First-principles data

PBEsol ΔSCF on r2SCAN+rVV10 geometries gives a surface O atom (bonded to 2 H and Hf; donating an H bond to O; 1.2 Å below the adsorbate-free surface's top heavy atom) beside reacted GeCl4 (split into Cl3Ge (on O) and Cl (on Hf)) on OH-terminated amorphous HfO₂ (6.7 OH nm⁻²) (areal coverage of 0.84 per square nanometer) (remark: its lab check passed, but had no case like this; one small patch, and a learned potential made the glass; other products may be lower) an EB(O 1s) (adsorbate-free surface E_vac = 0, calibrated to one experimental line) of 537.97 eV and an O 1s relative binding energy (substrate line set to zero) of 3.46 eV. HSE06 ΔSCF on r2SCAN+rVV10 geometries gives an O atom (bonded to C, and to Zr of the surface) of intact adsorbed acetone on OH-terminated m-ZrO₂(-111) (4.5 bridging OH nm⁻²) (areal coverage of 0.75 per square nanometer) (remark: its lab check passed, but had no case like this; a bond of the surface opens) an EB(O 1s) (adsorbate-free surface E_vac = 0, calibrated to one experimental line) of 535.22 eV and an O 1s relative binding energy (substrate line set to zero) of 0.59 eV. HSE06 ΔSCF on r2SCAN+rVV10 geometries predicts that an O atom (bonded to C, and to Ga of the surface; one of 2 alike) of intact adsorbed CO2 on clean GaN(10-10) slab (areal coverage of 1.01 per square nanometer) (remark: its lab check passed, but had no case like this) has an EB(O 1s) (adsorbate-free surface E_vac = 0, calibrated to one experimental line) of 536.50 eV. RPBE ΔSCF on r2SCAN+rVV10 geometries gives an O atom (in CH3O; bonded to C, and to Ti of the surface) of the adsorbed product of the step MeOH → OMe* + H* (MeOH dissociates at a bond to H) on bare TiN(100) (coverage 0.86 per nm²) (remark: its lab check passed, but had no case like this; the program warned about the relaxation's electronic state; the product may have lower forms) an O 1s core-level binding energy (CLBE, Fermi-level reference, aligned to one measured peak) of 531.14 eV. HSE06 ΔSCF on r2SCAN+rVV10 geometries predicts that a surface O atom (bonded to 2 Al, and to V of the adsorbate; accepting an H bond from O; 0.1 Å above the adsorbate-free surface's top heavy atom) beside the adsorbed product of the step O-H* + VO(OiPr)3 → O-VO(OiPr)2* + iPrOH on hydroxylated α-Al₂O₃(0001) termination with 15.3 μ-OH/nm² (areal coverage of 0.73 per square nanometer) (remark: its lab check passed, but had no case like this; the product may have lower forms) has an EB(O 1s) (adsorbate-free surface E_vac = 0, calibrated to one experimental line) of 534.80 eV and an O 1s relative binding energy (substrate line set to zero) of 0.64 eV. r2SCAN ΔSCF on r2SCAN+rVV10 geometries gives a surface O atom (bonded to Ti, and to Ti of the adsorbate; 0.1 Å above the adsorbate-free surface's top heavy atom; one of 2 alike) beside the adsorbed product of the step (O)2Ti(NMe2)2* + H2O → (O)2Ti(NMe2)(OH)* + HNMe2 (earlier: Ti(NMe2)4 binds at O-H and loses NMe2 as HNMe2, then the grafted group loses NMe2 as HNMe2 to another O-H) on TiO₂(001) (anatase, hydroxylated, terminal OH at 4.7 nm⁻²) (areal coverage of 0.78 per square nanometer) (remark: its lab check passed, but had no case like this; the real surface's full reconstruction is left out; one NMe2 had taken a further hydrogen beforehand, which the equation doesn't show; the product may have lower forms) an EB(O 1s) (adsorbate-free surface E_vac = 0, calibrated to one experimental line) of 536.25 eV, an O 1s relative binding energy (substrate line set to zero) of 0.60 eV, an O 1s core-level shift excluding final-state screening, relative to the same line of the substrate of 0.18 eV and a final-state (screening) contribution to the O 1s binding energy shift from the substrate line of 0.42 eV. r2SCAN ΔSCF on r2SCAN+rVV10 geometries gives a surface O atom (bonded to H and Si; donating an H bond to O; 1.2 Å below the adsorbate-free surface's top heavy atom) beside reacted H2O (split into CH4O (with CH3 from the slab, with no bond to the surface) and H (on O)) on low-cristobalite SiO₂(101) covered with OCH₃ at an areal density of 4.9 nm⁻² (areal coverage of 0.61 per square nanometer) (remark: its lab check passed, but had no case like this; other products may be lower) an EB(O 1s) (adsorbate-free surface E_vac = 0, calibrated to one experimental line) of 536.62 eV, an O 1s relative binding energy (substrate line set to zero) of -0.23 eV, an O 1s core-level shift excluding final-state screening, relative to the same line of the substrate of -0.59 eV and a final-state (screening) contribution to the O 1s binding energy shift from the substrate line of 0.36 eV. PBEsol ΔSCF on r2SCAN geometries gives an O atom (bonded to 1 Mg at 2.06 Å and 3 Zr at 2.10 to 2.30 Å; bonded to the added Mg; 4.4 Å into the monoclinic ZrO2(010) from the electrode's outer plane) at Mg on Zr's site (3.2 Å into the monoclinic ZrO2(010) from the electrode's outer plane) in a stack of stack of ZrO₂ (monoclinic, (010) orientation) between TiN(001) electrodes with its oxygen content raised by 5.5 atoms/nm² (remark: atoms' shifts narrowly missed their lab check; one small model of the interface; includes a wider rearrangement of the stack; the oxide's binding energies are probably too high) an O 1s XPS peak position in binding energy (EF = 0, calibrated to one measured peak) of 530.72 eV. PBEsol ΔSCF on r2SCAN+rVV10 geometries predicts that an O atom (in OS; bonded to S, and to Ta of the surface) of reacted SOCl2 (split into OS (on Ta) and 2 × Cl (on Ta)) on distorted cubic TaN(100) without adsorbates (areal coverage of 0.65 per square nanometer) (remark: its lab check passed, but had no case like this; the thin slab distorts; the surface is metastable, as it has a lower form; the slab is probably too thin, so it may be 0.4 eV off; other products may be lower) has an O 1s core-level binding energy (CLBE, Fermi-level reference, aligned to one measured peak) of 530.91 eV. HSE06 ΔSCF on r2SCAN+rVV10 geometries gives an O atom (bonded to C and Al; accepting an H bond from N) of intact adsorbed AlMe2(OiPr) on (0001)-oriented β-Si₃N₄ with 6.0 F per nm² and 6.0 NH per nm² (areal coverage of 0.67 per square nanometer) (remark: its lab check passed, but had no case like this; at best metastable, as a reacted form is lower) an EB(O 1s) (adsorbate-free surface E_vac = 0, calibrated to one experimental line) of 535.74 eV. PBEsol ΔSCF on r2SCAN geometries predicts that an added O atom (bonded to 6 W at 1.96 to 2.68 Å; 3.6 Å into the electrode from the electrode's outer plane) at interstitial O (3.6 Å into the electrode from the electrode's outer plane) in a stack of W(110)/a-SiO₂/W(110) stack with 1.8 extra O atoms per nm² (remark: atoms' shifts narrowly missed their lab check; one small model of the interface; the stack has a lower, rebuilt form) has an O 1s XPS peak position in binding energy (EF = 0, calibrated to one measured peak) of 532.36 eV. PBEsol ΔSCF on r2SCAN geometries predicts that the mean line of the regular O atoms 3 to 5.5 Å from the metal in the amorphous Al2O3 in a stack of amorphous Al₂O₃ sandwiched between two Pt(111) electrodes (remark: one small model of the interface; the oxide's binding energies are probably too high) has an O 1s XPS peak position in binding energy (EF = 0, calibrated to one measured peak) of 530.66 eV. r2SCAN ΔSCF on r2SCAN+rVV10 geometries gives a surface O atom (bonded to 2 Zn, and to Mo of the adsorbate; level with the adsorbate-free surface's top heavy atom) beside intact adsorbed MoF6 on clean wurtzite ZnO(10-10) (areal coverage of 0.75 per square nanometer) (remark: its lab check passed, but had no case like this; at best metastable, as a reacted form is lower; a bond of the surface opens; less sure, as electrons probably drifted into a level that the hole pulls down) an EB(O 1s) (adsorbate-free surface E_vac = 0, calibrated to one experimental line) of 536.68 eV, an O 1s relative binding energy (substrate line set to zero) of 1.21 eV and a final-state (screening) contribution to the O 1s binding energy shift from the substrate line of -0.17 eV. HSE06 ΔSCF on r2SCAN+rVV10 geometries predicts that an O atom (in ClMoO2; bonded to Mo, and to Si of the surface; one of 2 alike) of reacted MoO2Cl2 (split into ClMoO2 (on Si) and Cl (on Si)) on unpassivated Si(111) surface in the 2×2 adatom–rest-atom structure (areal coverage of 0.65 per square nanometer) (remark: its lab check passed, but had no case like this; the real surface's full reconstruction is left out; other products may be lower; less sure, as electrons probably drifted into a level that the hole pulls down) has an EB(O 1s) (adsorbate-free surface E_vac = 0, calibrated to one experimental line) of 535.28 eV. r2SCAN ΔSCF on r2SCAN+rVV10 geometries predicts that an O atom (bonded to C and Al, and to Cu of the surface; one of 2 alike) of intact adsorbed Al(OMe)3 on clean Cu(111) (areal coverage of 1.14 per square nanometer) (remark: its lab check passed, but had no case like this) has an O 1s core-level binding energy (CLBE, Fermi-level reference, aligned to one measured peak) of 531.11 eV. r2SCAN ΔSCF on r2SCAN+rVV10 geometries predicts that an O atom (in C4O4W; bonded to C; one of 4 alike) of the adsorbed product of the step W(CO)5* → W(CO)4* + CO* (earlier: W(CO)6 dissociates at its bond to CO) on bare Pt(111) (coverage 0.94 per nm²) (remark: its lab check passed, but had no case like this; the program warned about the relaxation's electronic state; the product may have lower forms) has an O 1s core-level binding energy (CLBE, Fermi-level reference, aligned to one measured peak) of 531.61 eV. r2SCAN ΔSCF on r2SCAN+rVV10 geometries predicts that a surface O atom (bonded to 2 Ga, and to Zn of the adsorbate; 0.1 Å below the adsorbate-free surface's top heavy atom) beside reacted ZnEt2 (split into C2H5Zn (on Ga and O) and C2H5 (on Ga)) on clean β-Ga₂O₃(010) slab (areal coverage of 0.73 per square nanometer) (remark: its lab check passed, but had no case like this; the surface is metastable, as it has a lower form; other products may be lower) has an EB(O 1s) (adsorbate-free surface E_vac = 0, calibrated to one experimental line) of 536.47 eV, an O 1s relative binding energy (substrate line set to zero) of 0.13 eV, an O 1s core-level shift excluding final-state screening, relative to the same line of the substrate of 0.28 eV and a final-state (screening) contribution to the O 1s binding energy shift from the substrate line of -0.15 eV. r2SCAN ΔSCF on r2SCAN+rVV10 geometries predicts that a surface O atom (bonded to O and 3 La; 2.7 Å below the adsorbate-free surface's top heavy atom) beside reacted F2 (split into 2 × F (on La)) on hydroxyl-terminated hexagonal La₂O₃(0001) with a surface OH density of 10.0 nm⁻² (areal coverage of 0.83 per square nanometer) (remark: its lab check passed, but had no case like this; one of several forms of this termination; the surface is metastable, as it has a lower form; other products may be lower; a little less sure, as it converged slowly) has an EB(O 1s) (adsorbate-free surface E_vac = 0, calibrated to one experimental line) of 535.01 eV. r2SCAN ΔSCF on r2SCAN+rVV10 geometries gives a surface O atom (bonded to H, and to Zr of the adsorbate; accepting an H bond from O, donating an H bond to O; 1.5 Å below the adsorbate-free surface's top heavy atom) beside the adsorbed product of the step O-H* + O-Zr(NMe2)3* → (O)2Zr(NMe2)2* + HNMe2 (earlier: Zr(NMe2)4 binds at O-H and loses NMe2 as HNMe2) on OH-terminated amorphous InGaZnO₄ (6.9 OH nm⁻²) (areal coverage of 0.86 per square nanometer) (remark: its lab check passed, but had no case like this; one small patch, and a learned potential made the glass; the surface is metastable, as it has a lower form; the product may have lower forms) an EB(O 1s) (adsorbate-free surface E_vac = 0, calibrated to one experimental line) of 535.15 eV, an O 1s relative binding energy (substrate line set to zero) of 0.60 eV, an O 1s core-level shift excluding final-state screening, relative to the same line of the substrate of -0.29 eV and a final-state (screening) contribution to the O 1s binding energy shift from the substrate line of 0.89 eV. PBEsol ΔSCF on r2SCAN+rVV10 geometries gives an O atom (in O3Ru; bonded to Ru, and to Si of the surface) of reacted RuO4 (split into O2Ru (on Ge and Si), O (on Si) and O (on Ge and Si)) on dimerized (100) face of Si₀.₅Ge₀.₅, each dimer carrying OH on its silicon atom and H on its germanium atom, with the OH groups zigzagging from side to side along the row (areal coverage of 0.82 per square nanometer) (remark: its lab check passed, but had no case like this; one random arrangement of the alloy; other products may be lower; less sure, as electrons probably drifted into a level that the hole pulls down) an EB(O 1s) (adsorbate-free surface E_vac = 0, calibrated to one experimental line) of 535.02 eV. PBEsol ΔSCF on r2SCAN+rVV10 geometries gives an O atom (in C12H10Co2O6; bonded to C, and to Al of the surface; O-C 1.19 Å, O-surface Al 2.02 Å) of reacted dicobalt hexacarbonyl tert-butylacetylene (rearranged) on clean AlN(10-10) slab (areal coverage of 0.59 per square nanometer) (remark: its lab check passed, but had no case like this; other products may be lower; less sure, as electrons probably drifted into a level that the hole pulls down) an EB(O 1s) (adsorbate-free surface E_vac = 0, calibrated to one experimental line) of 538.72 eV. r2SCAN ΔSCF predicts that an O atom (bonded to 3 Al at 1.74 to 1.79 Å; 4.7 Å into the amorphous Al2O3 from the electrode's outer plane) in a stack of amorphous Al₂O₃ capacitor with TaN(001) electrodes (remark: atoms' shifts narrowly missed their lab check; one small model of the interface; the stack has a lower, rebuilt form; the oxide's binding energies are probably too high) has an O 1s XPS peak position in binding energy (EF = 0, calibrated to one measured peak) of 533.07 eV. PBEsol ΔSCF on r2SCAN+rVV10 geometries predicts that an O atom (bonded to C, and to Si of the surface) of intact adsorbed dicobalt hexacarbonyl tert-butylacetylene on bare NiSi (010) substrate (Pnma axes, b < a, c) (areal coverage of 0.44 per square nanometer) (remark: its lab check passed, but had no case like this; the thin slab distorts; the surface is metastable, as it has a lower form; partly dissociated, with a bond stretched by over 18%; a bond of the surface opens) has an O 1s core-level binding energy (CLBE, Fermi-level reference, aligned to one measured peak) of 532.47 eV. r2SCAN ΔSCF on r2SCAN+rVV10 geometries predicts that an O atom (in C11H10Co2O5; bonded to C; O-C 1.18 Å) of the adsorbed product of the step CCTBA → CO* + C11H10Co2O5* (CCTBA dissociates at its Co-C bond) on clean Co(0001) (areal coverage of 1.19 per square nanometer) (remark: its lab check passed, but had no case like this; the product may have lower forms) has an O 1s core-level binding energy (CLBE, Fermi-level reference, aligned to one measured peak) of 531.24 eV. PBEsol ΔSCF on r2SCAN+rVV10 geometries gives an O atom (in ClMoO2; bonded to Mo; one of 2 alike) of the adsorbed product of the step MoO2Cl2 → MoO2Cl* + Cl* on bare Au(111) (coverage 0.86 per nm²) (remark: its lab check passed, but had no case like this; the real surface's full reconstruction is left out; the product may have lower forms) an O 1s core-level binding energy (CLBE, Fermi-level reference, aligned to one measured peak) of 529.89 eV. r2SCAN ΔSCF on r2SCAN+rVV10 geometries gives an O atom (bonded to C and Si, and to Ru of the surface; one of 2 alike) of intact adsorbed (3-aminopropyl)triethoxysilane on O-precovered Ru(0001) (0.25 ML, hcp sites, 2×2) (areal coverage of 0.57 per square nanometer) (remark: its lab check passed, but had no case like this) an O 1s core-level binding energy (CLBE, Fermi-level reference, aligned to one measured peak) of 532.33 eV. LAK ΔSCF on r2SCAN geometries gives an O atom (bonded to 1 Al at 1.83 Å and 2 Hf at 2.02 to 2.19 Å; bonded to the added Al; 1.9 Å into the monoclinic HfO2(010) from the electrode's outer plane) at Al on Ti's site (in the electrode's outer plane) in a stack of stack of HfO₂ (monoclinic, (010) orientation) between TiN(001) electrodes with its oxygen content raised by 7.5 atoms/nm² (remark: atoms' shifts narrowly missed their lab check; one small model of the interface; the oxide's binding energies are probably too high) an O 1s XPS peak position in binding energy (EF = 0, calibrated to one measured peak) of 530.16 eV. r2SCAN ΔSCF on r2SCAN+rVV10 geometries gives an O atom (in OH; bonded to H, and to 2 Al of the surface) of the adsorbed product of the step H2O → OH* + H* (H2O dissociates at a bond to H) on clean Al(111) (areal coverage of 0.91 per square nanometer) (remark: its lab check passed, but had no case like this; the product may have lower forms) an O 1s core-level binding energy (CLBE, Fermi-level reference, aligned to one measured peak) of 532.00 eV. PBEsol ΔSCF on r2SCAN+rVV10 geometries gives an O atom (in C5H2F6O2; bonded to H and C; accepting an H bond from O, donating an H bond to O) of reacted hexafluoroacetylacetone (enol) (turned into C5H3F6O3 (with OH from the slab, on Ge)) on Ge(100)-(2×1) with every dimer capped by one OH and one H, the OH groups aligned on one side of the row (areal coverage of 0.78 per square nanometer) (remark: its lab check passed, but had no case like this; other products may be lower) an EB(O 1s) (adsorbate-free surface E_vac = 0, calibrated to one experimental line) of 538.27 eV. PBEsol ΔSCF on r2SCAN+rVV10 geometries predicts that a surface O atom (bonded to 3 In, and to Ti of the adsorbate; 0.5 Å below the adsorbate-free surface's top heavy atom; O-In 2.19 to 2.23 Å, O-adsorbate Ti 2.12 Å) beside reacted TiCl4 (split into Cl3Ti (on In and O) and Cl (on In)) on bare bixbyite In2O3(111) (coverage 0.56 per nm²) (remark: its lab check passed, but had no case like this; other products may be lower) has an EB(O 1s) (adsorbate-free surface E_vac = 0, calibrated to one experimental line) of 535.52 eV and an O 1s relative binding energy (substrate line set to zero) of 0.41 eV. r2SCAN ΔSCF on r2SCAN+rVV10 geometries predicts that an O atom (bonded to P of the surface) of adsorbed atomic O on clean InP(110) slab (areal coverage of 0.68 per square nanometer) (remark: its lab check passed, but had no case like this) has an EB(O 1s) (adsorbate-free surface E_vac = 0, calibrated to one experimental line) of 534.00 eV. PBEsol ΔSCF on r2SCAN+rVV10 geometries gives an O atom (in CH3O3S; bonded to S, and to Y of the surface; one of 3 alike) of the adsorbed product of the step OH* + MeSO3H → O3SMe* + H2O on (111) facet of Y₂O₃ in the bixbyite structure, hydroxylated to 3.1 bridging OH per nm² (areal coverage of 0.52 per square nanometer) (remark: its lab check passed, but had no case like this; the product may have lower forms) an EB(O 1s) (adsorbate-free surface E_vac = 0, calibrated to one experimental line) of 536.76 eV and an O 1s relative binding energy (substrate line set to zero) of 3.61 eV.